Calculated properties

PBEsol on rescaled r2SCAN geometries predicts that one Br atom captured by the Ir monovacancy in cubic AlIr (Pm-3m) (Br neighbouring 8 Al and 5 Ir, vacancy creation included, Br from HBr precursor giving off H2, Ir removed to its elemental phase) (remark: not checked against measurements; the real crystal is probably full of vacancies, unlike this ideal one) has a solution energy (without zero-point energy) of 5.90 eV and a solution energy (with zero-point energy from r2SCAN) of 5.89 eV. PBEsol with spin-orbit coupling predicts that Janus monolayer SnGeS2 of SnS type with Ge–S in the top sublayer and Sn–S in the bottom sublayer (relaxed from a polar start) (remark: not checked against measurements) has a valence band maximum relative to the vacuum above (at 0.79 of the way from Γ to X) of -4.890 eV and a conduction band minimum relative to the vacuum above (at 0.86 of the way from Γ to Y) of -3.679 eV. r2SCAN with half a core hole predicts that an O atom (of a hydroxyl; neighbours Zn at 1.98 Å (which has 4 O), In at 2.15 Å (5 O), Zn at 2.20 Å (4 O); H at 1.004 Å; 1.0 Å from the defect) at interstitial H (charge +1; as a hydroxyl; nearest metals Zn at 2.5 Å, Zn at 2.5 Å, In at 2.6 Å, Zn at 2.9 Å and Zn at 2.9 Å) in amorphous In-Zn mixed oxide with a molar In-to-Zn ratio of 1:1 (broadening = 1 eV, energy calibrated to expt. ZnO peak) (remark: not checked against measurements; a learned potential made the glass) has a peak cross-section of the O K-edge absorption (1st of 2 peaks) of 0.72 Mb and a peak cross-section of the O K-edge absorption (2nd of 2 peaks) of 1.42 Mb. HSE06 ΔSCF on r2SCAN+rVV10 geometries gives a surface O atom (bonded to H and 2 Zr; 0.1 Å above the adsorbate-free surface's top heavy atom) beside reacted EtCOOH (split into C3H5O2 (on Zr) and H (on O)) on bare m-ZrO2(-111) surface (0.75 nm⁻² coverage) (remark: its lab check passed, but had no case like this; other products may be lower) a core-level O 1s binding energy (from the vacuum level of the adsorbate-free surface, calibrated to one measured line) of 536.91 eV and a core-level O 1s binding-energy shift (relative to the substrate's own line) of 1.73 eV. DD-PBE0 on HSE06 geometries predicts that the complex formed by carbon on the oxygen site and zinc on the gallium site in beta-gallium sesquioxide (charge 0, spin 1/2, on the Ga site with 4 O at a mean 1.84 Å and the O site with 3 Ga at a mean 1.87 Å, about C1 symmetry, nucleus: Ga with 4 O at 1.81 to 2.00 Å, 2.85 Å from the atom with the most spin) (remark: the isotropic part lacks core polarization) has an isotropic ⁶⁹Ga hyperfine coupling a of 20.6 MHz and an axial ⁶⁹Ga hyperfine coupling b (A∥ = a + 2b) of 1.50 MHz. LAK ΔSCF on r2SCAN geometries predicts that a Zn atom (neighbours O at 1.90, 2.02 and 2.05 Å; H at 1.60 Å; nearest metal Zn at 2.92 Å; 1.6 Å from the defect) at interstitial H (charge -1; as H on metal; nearest metals Zn at 1.6 Å, In at 2.2 Å, Zn at 2.4 Å, In at 3.1 Å and Zn at 3.1 Å) in amorphous In-Zn mixed oxide with a molar In-to-Zn ratio of 1:2 (remark: not checked against measurements; a learned potential made the glass; usually not the lowest form at this charge; without the cell's charged background, about 0.2 eV higher per unit of positive charge) has a core-level Zn 2p binding-energy shift (relative to its element's mean in the defect-free film) of -0.13 eV. PBEsol gives cleavage along the (001) plane of tetragonal iron platinum (P4/mmm) (Strukturbericht L1_0, initial layer spacing d = 1.86 Å across the cut, half-crystals ending in Fe and Pt respectively) (remark: not checked against measurements) a relaxed work of separation (both faces together, in the 1×1 cell) of 5.15 J/m², a rigid work of separation (both faces together, unrelaxed) of 5.25 J/m², a peak traction (in rigid separation) of 35.1 GPa, an opening at the peak traction of 0.6 Å and a rigid work of separation per broken bond of 0.59 eV. r2SCAN gives an O atom (bonded to 3 Ga at 1.92 to 1.95 Å) in amorphous multicomponent oxide with In, Ga and Zn cations in a mole ratio of 2:3:1 (pristine, quenched model 6) (remark: such values missed their lab check; a learned potential made the glass) a quadrupole coupling C_Q of ¹⁷O of 5.22 MHz and a field-gradient asymmetry η of 0.49. r2SCAN gives antimony hopping between interstitial positions in zinc-blende gallium monoarsenide (F-43m) (path: the lowest for long-range travel, charge +1) (remark: a rival form or path lies close; this method missed its lab check) a migration barrier at a hydrostatic volume change of -1.5% of 0.885 eV, a migration barrier at a hydrostatic volume change of +1.5% of 0.928 eV, a migration barrier at -2% biaxial strain in the (001) plane in the most favourable orientation of 1.117 eV, a migration barrier at +2% biaxial strain in the (001) plane in the most favourable orientation of 0.940 eV, a migration barrier at -1% strain under uniaxial stress along [110] in the most favourable orientation of 0.906 eV and a migration barrier at +1% strain under uniaxial stress along [110] in the most favourable orientation of 0.940 eV. r2SCAN+rVV10 gives the reaction SiH(NMe2)3 → SiH(NMe2)2* + NMe2* (dissociative adsorption) on bare siloxane-terminated α-quartz SiO2(0001) (simulation cell of area 1.44 nm²) (remark: not checked against measurements; another bond may react more easily; may be largely strain) a reaction energy (from the separated reactants to the product) of 2.94 eV. harmonic transition-state theory on RPBE//rev-vdW-DF2 predicts that BH3* → BH2* + H* on Ru(0001) precovered with 23.6 B/nm² (A = 1.02 nm²) (remark: the layer has a lower arrangement that the search missed; the saddle has no imaginary mode on a rigid slab; counts from the reactant's rearranged layer; the top may be too high, as its layer is in a higher form than the reactant's; the search may have missed a lower arrangement of the layer) has a log10 of the reaction probability per collision from the gas (300 °C) of 0.0. ωB97X-D3(BJ) predicts that gaseous V(SMe)4 (name: tetrakis(methanethiolato)vanadium) has a V-S distance (center to ligand) of 2.190 Å, a smallest S-V-S angle of 109 degrees and a largest S-V-S angle of 110 degrees. r2SCAN ΔSCF on r2SCAN+rVV10 geometries gives a C atom (in C8H25N4Sn; bonded to 3 H and N; C-N 1.45 Å; one of 6 alike) of reacted Sn(NMe2)4 (turned into C8H25N4Sn (with H from the slab, on Hf and O)) on hydroxylated (-111) surface of monoclinic HfO2 (2.3 terminal OH/nm², 2.3 bridging OH/nm², 2.3 H2O/nm²) (0.76 nm⁻² coverage) (remark: not checked against measurements; other products may be lower) a core-level C 1s binding-energy shift (relative to C bonded to 3 H and N in gaseous Sn(NMe2)4) of -0.76 eV, an initial-state part of the C 1s shift (relative to C bonded to 3 H and N in gaseous Sn(NMe2)4) of 0.16 eV and a final-state (screening) part of the C 1s shift (relative to C bonded to 3 H and N in gaseous Sn(NMe2)4) of -0.92 eV. B2GP-PLYP-D3(BJ)//ωB97X-D3(BJ) predicts that the gas-phase ion-pair formation e⁻ + SbCl3(SMe2) → SbCl2(SMe2)⁺ + Cl⁻ + e⁻ (remark: not checked against measurements) has a thermochemical threshold energy at 0 K of 6.15 eV. r2SCAN gives V_O with added S near the a-SiO2/a-InGaZnO4 interface (distance from interface 1 into the amorphous InGaZnO4: 3.3 Å) (remark: one site in one model; includes a wider rearrangement of the stack; not checked against measurements) a binding energy (positive if bound) relative to a free S atom (charge +1 before and after) of 2.76 eV and a binding energy (positive if bound) relative to a free S atom (charge 0 before and after) of 3.44 eV. RPBE at r2SCAN's lattice gives Y on Ti's site next to interstitial H in anatase TiO2 (I41/amd) (charge 0, C1 but nearly Cs symmetry, local vibrational mode: the 2nd highest of 2, a bend or wag of H across its bond to O) a harmonic wavenumber of 914 cm-1.